Calculated properties

r2SCAN molecular dynamics gives the recoil ejection of SiF3 from the surface of hydrogen-terminated Si0.5Ge0.5 (100)-(2×1) with singly capped dimer atoms, modified by adding 3.3 × 10¹⁴ cm⁻² of HF (kick along the outward normal to the group SiF3 as a whole, which has 1 Si-Ge bond to the surface and whose Si lies 1.40 Å below the highest atom, 1.22 nm² cell at 0 K, one trajectory after a recoil of 4.517 eV) a normal component of the SiF3 kinetic energy after 16.3 fs of 3.98 eV, a normal component of the SiF3 kinetic energy after 34.3 fs of 3.03 eV, a normal component of the SiF3 kinetic energy after 55.3 fs of 2.09 eV, a normal component of the SiF3 kinetic energy after 80.8 fs of 1.28 eV, a normal component of the SiF3 kinetic energy after 115.3 fs of 0.65 eV and a normal component of the SiF3 kinetic energy after 164.8 fs of 0.33 eV.
r2SCAN molecular dynamics gives the recoil ejection of SiF3 from the surface of Si(111):H (1 H per top Si) + 2.6 HF/nm² (kick along the outward normal to the group SiF3 as a whole, which has 1 Si-Si bond to the surface and whose Si lies 0.65 Å below the highest atom, 1.15 nm² cell at 0 K, one trajectory after a recoil of 5.535 eV) a normal component of the SiF3 kinetic energy after 14.8 fs of 4.79 eV, a normal component of the SiF3 kinetic energy after 31.3 fs of 3.65 eV, a normal component of the SiF3 kinetic energy after 50.8 fs of 2.55 eV, a normal component of the SiF3 kinetic energy after 73.3 fs of 1.63 eV and a normal component of the SiF3 kinetic energy after 103.3 fs of 0.93 eV.